DFT results

Within DFT (PBEsol), Cu4Ga2N (I41/amd) is found to have an average volume per atom of 12 Å^3/atom. TiHfS<sub>3</sub>Se (Pm) (ε<sub>biax</sub> = +1.5% in the (100) plane) was studied in rev-vdW-DF2, where its average volume per atom equals 22 Å^3/atom. AlIrCo (F-43m) (FM configuration) was studied in r2SCAN meta-GGA, where its average volume per atom equals 16 Å^3/atom. Within DFT (PBEsol), Al<sub>2</sub>CoFe (P4/mmm) (P4/mmm configuration, 67% heteroatomic pairs) is found to have an average volume per atom of 11 Å^3/atom.